Calculated properties

c-silicon, bismuth on a lattice site paired with tellurium on a lattice site, charge 0, spin 1/2, about C3v symmetry, nucleus: Si with 4 Si at 2.36 Å, 4.48 Å from the atom with the most spin, mean of 3 alike, the lower in isotropic coupling's size of 2 such / HSE06 (remark: probably depends on the cell's size; the isotropic part lacks core polarization) / smallest-magnitude principal value of the ²⁹Si hyperfine tensor -13.8 MHz / ²⁹Si hyperfine parameter A_2 (principal values ordered by magnitude) -13.8 MHz / silicon-29 hyperfine interaction along the principal axis of strongest coupling -14.2 MHz
Si-terminated tetragonal MoSi2(112) with 7.3 H per nm² preadsorbed plus a further adsorbed H atom, A = 1.65 nm² / optB88-vdW//rev-vdW-DF2 (remark: the same calculation in rev-vdW-DF2 missed its lab check on clean surfaces) / ΔE_form, H2(g) reference -0.26 eV
dissociation of adsorbed H2O2 into 2 adsorbed OH on Rh(111) at a Cp precoverage of 1.9 nm⁻², A = 1.57 nm² / harmonic transition-state theory on optB88-vdW//rev-vdW-DF2 (remark: the same calculation in rev-vdW-DF2 missed its lab check on clean surfaces' barriers; any barrier to entering the layer is left out) / log10 of the reactive sticking coefficient at 300 °C, neglecting site blocking by the layer 0.0
(-111) surface of HfF4, reaction Hf* + 4 F* + 2 H(Me2amd)(g) → Hf vacancy + HfF2(Me2amd)2(g) + 2 HF(g) (Me2amd = N,N'-dimethylacetamidinate) at a top Hf atom (originally bonded to 6 F), cell area 1.78 nm² / HSE06-D3(BJ)//r2SCAN+rVV10 (remark: r2SCAN+rVV10 missed its lab check on which materials etch) / ΔE_overall per atom removed 3.32 eV
scandium trialuminide in Pm-3m, no. 221, L1_2 structure, uniaxial tension along [211], all other stress components relaxed / r²SCAN (remark: past the first instability in r2SCAN) / smallest aluminum–aluminum separation at maximum stress between atoms that were neighbours at zero strain 2.83 Å / longest Al–Al bond length at peak stress (bonds as defined in the unstrained crystal) 3.37 Å / min. Al-Sc distance at max. stress (neighbors defined at zero strain) 2.83 Å / maximum Al–Sc bond length at peak stress (bonds as defined in the unstrained crystal) 3.37 Å
aqueous conversion of [La(C6H6O7)(H2O)7]⁺ (capped square antiprismatic, singlet, ligand bound by 2 carboxyl O, protonated at alcohol O and carboxyl O) to [La(C6H6O7)(H2O)6]⁺ (dodecahedral, singlet, ligand bound by 2 carboxyl O, protonated at alcohol O and carboxyl O), balanced by liquid water; ligand, in any protonation state: citrate / ωB97M-V/SMD//B3LYP-D4 with 12 explicit outer waters and a learned potential's vibrations (remark: not checked against measurements; unsure by about 10 kJ/mol) / standard Gibbs free energy change at 25 °C 5.0 kJ/mol
Al(N(CH3)2)2 adsorbed on Al/Rh-terminated RhAl(110) precovered with 11.9 Al per nm², A = 1.01 nm² / r2SCAN+rVV10//rev-vdW-DF2 (remark: the same calculation in rev-vdW-DF2 missed its lab check on clean surfaces) / formation energy relative to Al(s), CH4(g), NH3(g) and H2(g) 1.65 eV / adsorption energy penalty vs. the clean surface (positive = weaker binding) 0.40 eV
rhombohedral Bi2Te3 in R-3m, interstitial Ta / r2SCAN+rVV10 (remark: this charge state isn't settled) / Bader charge of the Ta atom in charge state +2 1.16 e